| Compound | Symmetry | Method | Energy of formation [eV/atom] |
|---|---|---|---|
| Cs2Pd3USe6 | Fmmm | r2SCAN+rVV10 | -1.05 |